At the HISS level, an O vacancy near the interface of amorphous Al2O3 on amorphous SiO2 (2.6 Å into the amorphous Al2O3 from interface 1) (remark: one site in one model; the same calculation in HSE06 missed its lab check) shows a transition level above valence band of amorphous Al2O3 (+1/0) of 4.68 eV.